Simulation summary

Formula  Case  Functional  Remark  Core-level Mo 3d5/2 binding energy (from the Fermi level, calibrated to one measured line) [eV]  Core-level Mo 3d5/2 binding-energy shift (relative to the substrate's own line) [eV]  Initial-state part of the Mo 3d5/2 shift (relative to the substrate's own line) [eV]  Final-state (screening) part of the Mo 3d5/2 shift (relative to the substrate's own line) [eV]
Mo(110) (clean surface)  surface Mo atom (bonded to H and 10 Mo, and to Si of the adsorbate; level with the adsorbate-free surface's top heavy atom; one of 3 alike) beside reacted SiH3(NMe2) (split into C2H6NSi (on Mo) and 3 × H (on Mo)), at a coverage of 0.89/nm²  r²SCAN ΔSCF on r²SCAN+rVV10 geometries  its lab check passed, but had no case like this; other products may be lower  227.66  -0.24  -0.22  -0.02